Calculated properties

RPBE gives Nb at the coincidence interface of Cu(111) with β-Si3N4(0001) (one solute atom per 0.50 nm², matched at 9:1 surface cells, rotated by 0°, Si3N4 strained by -0.3% and -0.3%) (remark: the same calculation in r2SCAN missed its lab check; an idealized interface, with no sites tried inside the Si3N4; the conductor would break within itself first; the fracture surfaces are metastable; includes a transfer of charge that parted faces wouldn't have) a Rice-Wang change in the work of separation per solute atom (negative if embrittling) (solute on the Si3N4 fracture surface) of -0.24 eV. RPBE gives C segregated at the Σ5 (210)[001] symmetric tilt grain boundary in bcc Mo (Γ = 1/0.89 atoms/nm²) (remark: only its sign in r2SCAN was checked against measurements) a Rice-Wang change in the work of separation per solute atom (negative if embrittling) (solute left where the cleavage finds it) of 0.10 eV. RPBE predicts that P_Sc at the Σ5 (310)[001] STGB in L1₂ Al3Sc (Γ = 1/1.06 atoms/nm²) (remark: not checked against measurements) has a Rice-Wang change in the work of separation per solute atom (negative if embrittling) (solute at its most stable site on either fracture surface) of -0.93 eV. DFT-PBEsol gives grain-boundary W in fcc Cu, S11 (113)[1-10] symmetric tilt boundary (Γ = 1/0.85 atoms/nm²) (remark: only its sign in r2SCAN was checked against measurements) a Rice-Wang change in the work of separation per solute atom (negative if embrittling) (solute left where the cleavage finds it) of 1.54 eV. DFT-r2SCAN predicts that substitutional Co on Ti sites at the (011) twin boundary of C54-TiSi2 (one solute atom per 1.13 nm², Miller indices for the setting with short a, intermediate b and long c) (remark: not checked against measurements) has a Rice-Wang change in the work of separation per solute atom (negative if embrittling) (solute at its most stable site on either fracture surface) of -1.73 eV, a change in the work of separation per area (solute at its most stable site on either fracture surface) of -0.24 J/m² and a free-surface segregation energy from a substitutional site in bulk TiSi2 (negative if bound) (solute at its most stable site on either fracture surface) of -1.70 eV. DFT-r2SCAN gives Ag at the coincidence interface of Cu(111) with bcc Ta(110) (one solute atom per 0.78 nm², matched at 14:10 surface cells, rotated by 10.2°, Ta strained by 3.1% and -2.7%) (remark: this method missed its lab check; an idealized interface, with no sites tried inside the Ta; the conductor would break within itself first) a Rice-Wang change in the work of separation per solute atom (negative if embrittling) (solute on the Ta fracture surface) of -0.73 eV and a change in the work of separation per area (solute on the Ta fracture surface) of -0.15 J/m². DFT-PBEsol predicts that P substituting for Cu at the metastable form of the Σ5 (310)[001] symmetric tilt grain boundary in θ-CuAl2 (one solute atom per 0.91 nm²) (remark: not checked against measurements) has a Rice-Wang change in the work of separation per solute atom (negative if embrittling) (solute left where the cleavage finds it) of -0.45 eV. RPBE gives Ni segregant at the N-terminated Cu(111)/WC-type TaN(0001) coincidence interface (A = 0.66 nm² per solute, coincidence lattice of 4:3 surface meshes, azimuthal rotation 30°, TaN strained by -0.6% and -0.6%) (remark: the same calculation in r2SCAN missed its lab check; an idealized interface, with no sites tried inside the TaN; the fracture surfaces are metastable) a Rice-Wang change in the work of separation per solute atom (negative if embrittling) (solute on the Cu fracture surface) of 0.14 eV. DFT-r2SCAN gives Cl substituting for Co at the coincidence interface of B20 CoSi(001) with Ta-terminated WC-type TaN(0001) (A = 1.54 nm² per solute, coincidence lattice of 8:21 surface meshes, azimuthal rotation 0°, TaN strained by -0.5% and -1.5%) (remark: this method missed its lab check; an idealized interface, with no sites tried inside the TaN; the host has moments that may be an artifact; the interface was relaxed in a higher electronic state; the conductor would break within itself first) a Rice-Wang change in the work of separation per solute atom (negative if embrittling) (solute on the TaN fracture surface) of -6.07 eV and a change in the work of separation per area (solute on the TaN fracture surface) of -0.63 J/m². DFT-r2SCAN gives Si at the Ru(0001)/TiN(111) coincidence interface with Ti-terminated TiN (A = 1.01 nm² per solute, coincidence lattice of 16:13 surface meshes, azimuthal rotation 13.9°, TiN strained by 0.3% and 0.3%) (remark: this method missed its lab check; an idealized interface, with no sites tried inside the TiN; the conductor would break within itself first) a Rice-Wang change in the work of separation per solute atom (negative if embrittling) (solute on the TiN fracture surface) of 0.68 eV and a change in the work of separation per area (solute on the TiN fracture surface) of 0.11 J/m². RPBE gives C at the coincidence boundary between Ru (0001) and WC-prototype TaN (0001) terminated by N (A = 1.01 nm² per solute, coincidence lattice of 16:13 surface meshes, azimuthal rotation 13.9°, TaN strained by 2.2% and 2.2%) (remark: the same calculation in r2SCAN missed its lab check; an idealized interface, with no sites tried inside the TaN; the fracture surfaces are metastable) a Rice-Wang change in the work of separation per solute atom (negative if embrittling) (solute on the TaN fracture surface) of 0.43 eV. RPBE+D4 gives Cl substituting for Si at the coincidence interface of C54 TiSi2(001) with two sheets of graphene (one solute atom per 0.59 nm², matched at 1:4 surface cells, rotated by 0.1°, graphene strained by -2.8% and -3.4%, with a the shortest axis and c the longest) (remark: the same calculation in r2SCAN missed its lab check; an idealized interface, with no sites tried inside the graphene) a Rice-Wang change in the work of separation per solute atom (negative if embrittling) (solute on the TiSi2 fracture surface) of -0.96 eV. DFT-r2SCAN predicts that F at the coincidence interface of Mo(110) with Si-terminated 3C-SiC(111) (one solute atom per 0.84 nm², matched at 6:5 surface cells, rotated by 19.5°, SiC strained by 2.3% and 0.2%) (remark: this method missed its lab check; an idealized interface, with no sites tried inside the SiC) has a Rice-Wang change in the work of separation per solute atom (negative if embrittling) (solute on the Mo fracture surface) of -3.24 eV and a change in the work of separation per area (solute on the Mo fracture surface) of -0.62 J/m². RPBE gives B incorporated on the Si sublattice where Si-terminated CoSi2(111) meets Ta-terminated WC-type TaN(0001) in a coincidence lattice (A = 0.86 nm² per solute, coincidence lattice of 7:12 surface meshes, azimuthal rotation 10.9°, TaN strained by -2.2% and -2.2%) (remark: the same calculation in r2SCAN missed its lab check; an idealized interface, with no sites tried inside the TaN; the conductor would break within itself first) a Rice-Wang change in the work of separation per solute atom (negative if embrittling) (solute on the TaN fracture surface) of 1.41 eV. DFT-r2SCAN predicts that interstitial H at the Σ5 (210)[001] symmetric tilt grain boundary in fluorite NiSi2 (one solute atom per 1.30 nm²) (remark: not checked against measurements; the cut leaves faces that lie above the crystal's plain ones) has a Rice-Wang change in the work of separation per solute atom (negative if embrittling) (solute left where the cleavage finds it) of -0.43 eV, a change in the work of separation per area (solute left where the cleavage finds it) of -0.05 J/m² and a free-surface segregation energy from an interstitial site in bulk NiSi2 (negative if bound) (solute left where the cleavage finds it) of -1.82 eV. RPBE predicts that W at the (10-12)[1-210] symmetric tilt grain boundary in hcp Ru (one solute atom per 0.69 nm²) (remark: only its sign in r2SCAN was checked against measurements) has a Rice-Wang change in the work of separation per solute atom (negative if embrittling) (solute at its most stable site on either fracture surface) of -0.16 eV.